Computed values

beta-Ga2O3 (space group C2/m), vacancy of Ga, on the Ga site with 4 O neighbours at a mean 1.84 Å, net spin 3 μB at charge +2 and 2 μB at charge +1 by DD-r2SCAN (remark: the same atoms are lower as another defect; the spin is unsure; such values missed their lab check) => Eem^vert (e⁻ capture, initial q = +2) 2.85 eV